Computed values

Within PBEsol on HSE06 geometries, O in an interstitial position in 4H-SiC (4H polytype, charge -1, spin 1/2, about Cs symmetry, nucleus: C with 4 Si at 1.88 to 1.89 Å, 4.47 Å from the atom with the most spin, mean of 2 alike) (remark: this charge is never the stable one; probably depends on the cell's size) is found to have an isotropic ¹³C hyperfine coupling a of 24.5 MHz, an axial ¹³C hyperfine coupling b (A∥ = a + 2b) of 0.93 MHz and a net spin on the atom (in its Voronoi cell) of 0.012 electrons.
Within hybrid DFT (HSE06), a single vacancy in C (space group Fd-3m) (charge -2, spin 1, about C3v symmetry, nucleus: C with 4 C at 1.50 to 1.56 Å, 1.5 Å from the atom with the most spin, mean of 6 alike) is found to have an isotropic ¹³C hyperfine coupling a of -7.52 MHz, an axial ¹³C hyperfine coupling b (A∥ = a + 2b) of 0.96 MHz, a net spin on the atom (in its Voronoi cell) of 0.002 electrons, a net s spin on the atom (in its PAW sphere) of -0.002 electrons and a net p spin on the atom (in its PAW sphere) of -0.009 electrons.